trigonal Ca3Cu2Ni2As4 (P-3m1), Hf atom occupying a Ca lattice site (next to 6 As and 6 Cu), 1 in every 9 substituted
functional: GGA-PBEsol
energy of substitution: 1.31 eV